{"compound": "BiAs2Sb3Se4Te5", "system": "atomically thin sheet", "method": "vdW-DF-C09", "remark": "doubtful: it includes the strain energy of another functional's geometry", "alloy formation energy referenced to the corresponding Bi3Sb3Se4Te5 and As3Sb3Se4Te5 sheets [meV per atom]": 5.003}